Formula	Space group	System	Theory	Net spin moment of the cell [μB]	Largest spin moment on one atom [μB]
Cs2PtCl6	Fm-3m	Se substituting for Cl, 1 in 24	r2SCAN	1	0.457
ordered Hf₀.₂₅Ti₀.₇₅O₂	Cm, monoclinic	N_O center (site 2 of 8), doped with 12.5% nitrogen	PBEsol	1	0.506